crystal; symmetry; method; frequency of the highest polar LO mode [cm-1]
Ba2LaInSe4; P2/m; r²SCAN and r²SCAN+rVV10; 184